First-principles data

When MnCaLi2Cl6 [R3] is calculated with r2SCAN+U, the energy above the ground-state hull is 22 meV atom⁻¹ and the crystallographic density D_x is 2.44 g/cm3.
We ran r2SCAN on Rh2SbTe3 [Pm] and found that its optical dielectric constant (real part, 633 nm) is 15 and its imaginary part of the dielectric function at 633 nm is 17.
When SnPd6La [P4/mmm] is calculated with r2SCAN, the average net Bader charge per La atom is 1.47 e, the average net Bader charge per Pd atom is -0.39 e and the average net Bader charge per Sn atom is 0.87 e.
When AgRhBa2 [Amm2] is calculated with r2SCAN, the electron occupation of the 5p subshell per barium atom is 6.0, the centroid of the occupied Ba 5p PDOS (E_F = 0) is -13.79 eV, the electron occupation of the 4d subshell per rhodium atom is 9.0, the centroid of the occupied Rh 4d PDOS (E_F = 0) is -1.12 eV, the electron occupation of the 4d subshell per silver atom is 9.9 and the centroid of the occupied Ag 4d PDOS (E_F = 0) is -4.88 eV.
We ran r2SCAN+U on Ag2PdCr2O6 [C2/m] and found that its energy above the ground-state hull is 43 meV atom⁻¹ and its crystallographic density D_x is 6.04 g/cm3.
When ZnAg3Mg2Sc2 [P-4m2] is calculated with r2SCAN, the unsigned quadrupole coupling constant (QCC) of Mg is 0.526 MHz, the frequency of the uppermost Mg NQR line is 0.140 MHz and the electric field gradient (EFG) V_zz at zinc nuclei is -0.02 ×10²¹ V/m².
We ran r2SCAN on CrCu2Cs2S4 [P42/mcm] and found that its T_C is 9.5 K, its magnetic transition temperature (MFA) is 12 K, its paramagnetic Curie–Weiss temperature is 12 K, its spin wave (SW) bandwidth W_SW is 4.7 meV, its quadratic spin-wave dispersion coefficient is 23 meV Å² and its magnetic exchange stiffness (A_ex) is 0.08 pJ/m.
When TiZnBi2O6 [Cm] is calculated with r2SCAN+rVV10, the electron occupation of the 6s subshell per bismuth atom is 1.7, the Bi 6s-band center vs. VBM (occupied states) is -9.27 eV, the electron occupation of the 6p subshell per bismuth atom is 1.4, the Bi 6p-band center vs. VBM (occupied states) is -4.39 eV, the electron occupation of the 3d subshell per zinc atom is 9.9 and the Zn 3d-band center vs. VBM (occupied states) is -4.91 eV.
When InNi4La2P3 [P-4m2] is calculated with r2SCAN, the average net Bader charge per La atom is 1.53 e, the average net Bader charge per Ni atom is -0.17 e, the average net Bader charge per In atom is 0.29 e and the average net Bader charge per P atom is -0.89 e.
We ran r2SCAN+rVV10 on HfAg3RbS4 [P-43m] and found that its atomic volume is 27.7 Å³/atom.
We ran r2SCAN on Na3Pb2NpS6 [C2/m] and found that its energy above the ground-state hull is 17 meV atom⁻¹, its cohesive energy E_c is 3.83 eV/atom, its crystallographic density D_x is 5.21 g/cm3 and its E_form (SOC) is -1.208 eV/atom.
When SnInSb2 [R-3m] is calculated with r2SCAN+rVV10, the average interband contribution to Im(ε) in the 800–2500 nm range is 34.
We ran r2SCAN on Ca2RuPdSn4 [Amm2] and found that its ħω_p (intraband, unscreened) is 3.76 eV, its minimum Drude plasma frequency over polarization directions is 3.28 eV, its energy of the lowest-lying plasmon is 14.14 eV, its solar absorptance of an opaque sample is 46 %, its visible transmittance T_vis at a film thickness of 10 nm is 27 % and its hyperbolic window width is 0.00 eV.
We ran r2SCAN on Mn4N3 [I4/mmm] and found that its elastic constant C11 is 266 GPa, its elastic constant C12 is 77.7 GPa, its elastic constant C13 is 63.8 GPa, its elastic constant C33 is 325 GPa, its elastic constant C44 is 94.2 GPa and its elastic constant C66 is 101 GPa.
When InAl3B4O12 [R32] is calculated with r2SCAN, the ⟨V_Bader⟩(In) is 12.1 Å^3, the ⟨V_Bader⟩(Al) is 3.2 Å^3, the ⟨V_Bader⟩(B) is 1.4 Å^3 and the ⟨V_Bader⟩(O) is 12.4 Å^3.
We ran r2SCAN on RhScY [P-62m] and found that its electron occupation of the 4d subshell per yttrium atom is 2.0, its centroid of the occupied Y 4d PDOS (E_F = 0) is -1.94 eV, its electron occupation of the 3d subshell per scandium atom is 1.8, its centroid of the occupied Sc 3d PDOS (E_F = 0) is -1.80 eV, its electron occupation of the 4d subshell per rhodium atom is 8.4 and its centroid of the occupied Rh 4d PDOS (E_F = 0) is -2.62 eV.
When Pd6Bi4O19 [I23] is calculated with r2SCAN, the color coordinate L* is 67, the CIELAB a* is -2, the CIE b* is -2 and the CIELAB chroma C* is 3.
We ran r2SCAN+rVV10 on Nb3I7Br [Cm] and found that its maximum spin moment within an atomic sphere is 0.22 μ_B.
When Sn5Ca [P6/mmm] is calculated with r2SCAN, the density of electronic states at ε_F is 0.44 per eV per atom.
We ran r2SCAN on NbCoGa5 [P4/mmm] and found that its optical dielectric constant (real part, 633 nm) is 1.7 and its imaginary part of the dielectric function at 633 nm is 20.
When Au2NiLa5 [Pbam] is calculated with r2SCAN, the La-5d N(E_F) per eV per La atom is 1.34, the La-4f N(E_F) per eV per La atom is 0.14, the Ni-3d N(E_F) per eV per Ni atom is 0.28 and the Au-5d N(E_F) per eV per Au atom is 0.079.
We ran r2SCAN on PtAgNa2O4 [P2/m] and found that its electric field gradient (EFG) V_zz at silver nuclei is 9.26 ×10²¹ V/m² and its η_Q(Ag) is 0.10.
We ran r2SCAN+rVV10 on SrNa6Br8 [Fm-3m] and found that its conduction-band effective mass is 0.34 m_e.
When Ni4Y2Ge3P [P4mm] is calculated with r2SCAN, the ⟨V_Bader⟩(Y) is 14.8 Å^3, the ⟨V_Bader⟩(Ni) is 13.3 Å^3, the ⟨V_Bader⟩(Ge) is 17.8 Å^3 and the ⟨V_Bader⟩(P) is 17.7 Å^3.